First-principles data

rev-vdW-DF2 predicts that AlHF₂* → AlF₂* + H* on Ru(0001) (remark: this method missed its lab check) has an activation barrier from the adsorbed reactant of 0.06 eV and an energy of the transition state relative to the gas-phase reactant of -2.35 eV.
rev-vdW-DF2 on r2SCAN+rVV10 geometries gives the reaction Si-O + HBr → Si-Br + H-O of one molecule with one Si-O bond in SiO₂ in non-crystalline form (attack on Si bonded to 4 O, cleaving one 1.62 Å bond to O that bridges 2 Si at 143°, site chosen for low product energy) (remark: barely checked against measurements; a learned potential made the glass; probably about 0.2 eV too low, to judge by coupled cluster on molecules) a transition-state energy (relative to the free gas and the empty glass) of 1.12 eV and an activation barrier (from the molecule's lowest state beside the bond) of 1.37 eV.
hybrid DFT (HSE06) predicts that a N dopant on an O site in ferroelectric orthorhombic hafnium oxide (charge 0, spin 1/2, on the O site with 3 Hf at a mean 2.10 Å, about C1 symmetry, nucleus: Hf with 6 O at 2.04 to 2.23 Å and 1 N at 2.18 Å, 2.18 Å from the atom with the most spin) (remark: the electron may be partly the host's own) has a net spin on the atom (in its Voronoi cell) of -0.005 electrons, a net s spin on the atom (in its PAW sphere) of -0.001 electrons and a net d spin on the atom (in its PAW sphere) of -0.008 electrons.
LAK on r2SCAN geometries gives a Zn atom (bonded to 3 O; to 4 O without the defect; 1.76 Å from the defect) at an O vacancy (charge 0; the missing O was bonded to 1 In and 3 Zn; nearest metals Zn at 1.6 Å, Zn at 1.8 Å, In at 1.9 Å, Zn at 2.5 Å and Ga at 3.3 Å) in am-InGaZnO₄ (remark: such values missed their lab check; a learned potential made the glass) a quadrupole coupling C_Q of ⁶⁷Zn of 22.0 MHz.
rev-vdW-DF2 gives NH3 adsorbed on Mo(110) precovered with 6.2 Br per nm² (1.12 nm² cell) (remark: this method missed its lab check on clean surfaces) an adsorption energy (negative if bound) of -1.12 eV and a change in adsorption energy from the clean surface (positive if weaker) of 0.00 eV.
ωB97M-V//r2SCAN+rVV10 gives the reaction [C5H13O2Si]* + Ru(tmm)(CO)3 → [C5H13O2Si]Ru(tmm)(CO)2* + CO (Ru(tmm)(CO)3 = tricarbonyl(trimethylenemethane)ruthenium) at a full inhibitor layer of trimethoxy(propyl)silane (bound by Si(nPr)(OMe)3 + H* → SiC5H13O2* + CH4O; 2.0 per nm²) on OH-terminated amorphous TiO₂ (4.1 OH nm⁻²) (surface cell area 1.46 nm²) (remark: not checked against measurements; one patch of a glass that a learned potential made) a reaction energy (from the separated reactants to the adsorbed products) of 0.39 eV and a reaction energy (from the separated reactants to the separated products) of 0.60 eV.
RPBE on r2SCAN+rVV10 geometries predicts that the Al(111)/w-Ga₀.₆₇Sc₀.₃₃N(0001)/Al(111) capacitor in short circuit (8 cation planes thick, ordered alloy with zigzag chains of the rarer cation, fcc Al strained to fit the film, single domain) (remark: the same calculation in HSE06 missed its lab check; an electrode reconstructed; an interface reacted) has an electron barrier (interface that the polarization points away from) of 1.05 eV, an electron barrier (interface that the polarization points toward) of 1.29 eV, a hole barrier (interface that the polarization points away from) of 2.13 eV and a hole barrier (interface that the polarization points toward) of 1.88 eV.
DD-PBE0 on HSE06 geometries gives Sn on a lattice site paired with an interstitial N atom in diamond cubic silicon (charge 0, spin 1/2, about Cs symmetry, nucleus: Si with 1 N at 1.76 Å and 3 Si at 2.33 to 2.44 Å, 3.05 Å from the atom with the most spin) (remark: sensitive to the k-mesh) a net spin on the atom (in its Voronoi cell) of 0.011 electrons.
transition-state theory on ωB97M-V//PBE0-D3(BJ) predicts that the gas-phase reaction CrCp2 + NH3 → CrCp(NH2) + CpH (remark: not checked against measurements; unsure, as CCSD(T) disagrees; a ground state's spin is unsure; the products need a change of spin; the barrier from the reactants' complex may be much higher) has a log10 of the rate per molecule in s⁻¹ under 100 Pa of the co-reactant (200 °C) of -18.0, a log10 of the rate per molecule in s⁻¹ under 100 Pa of the co-reactant (300 °C) of -14.4 and a log10 of the rate per molecule in s⁻¹ under 100 Pa of the co-reactant (400 °C) of -11.9.
RPBE//rev-vdW-DF2 gives SiH₄(ads) → SiH₃(ads) + H(ads) on Rh(111) at a Cl precoverage of 4.0 nm⁻² (supercell area of 1.01 nm²) (remark: not checked against measurements; an adsorbed state may be short-lived; it may split as it lands) a reaction energy (each species adsorbed separately) of -1.45 eV.
transition-state theory on optB88-vdW//r2SCAN+rVV10 gives the reaction O-[C3H9Si]* + HfCl4 → O-HfCl3* + [C3H9Si]Cl at a full inhibitor layer of (dimethylamino)trimethylsilane (bound by SiMe3(NMe2) + H* → SiC3H9* + C2H7N; 3.0 per nm²) on hydroxylated m-ZrO₂(1̄11) with 4.5 bridging OH/nm² (at a gas pressure of 10 Pa, in a 1.33 nm² simulation cell) (remark: not checked against measurements; from a constrained structure, not a true saddle; the top may be a constrained point on the way into the layer; with estimated vibrations) a log10 of the net rate per site in s⁻¹, ignoring competing reactions (150 °C) of -7.3, a log10 of the net rate per site in s⁻¹, ignoring competing reactions (250 °C) of -5.9 and a log10 of the net rate per site in s⁻¹, ignoring competing reactions (350 °C) of -4.9.
DFT (PBEsol) gives a 2-atom Ag cluster on graphene (lowest form found, unreacted with the surface) (remark: the same calculation in r2SCAN+rVV10 missed its lab check) a binding energy per atom against isolated adatoms (positive if bound) of 1.05 eV, an energy to detach one atom as an isolated adatom of 2.11 eV, an energy per atom relative to the bulk metal of 1.93 eV and a binding energy per atom against free atoms (positive if bound) of 1.16 eV.